Simulation summary

With DFT (r2SCAN), we obtain for InP4N7 [Pmn2_1] a C11 of 252 GPa, a C12 of 63.6 GPa, a C13 of 46.7 GPa, a C22 of 245 GPa, a C23 of 32.7 GPa and a C33 of 282 GPa.
Calculations on CaZnTi2O6 [C2/c] with DFT (r2SCAN) yield a C11 of 152 GPa, a C12 of 63.3 GPa, a C13 of 51.3 GPa, a C22 of 119 GPa, a C23 of 66.2 GPa and a C33 of 165 GPa.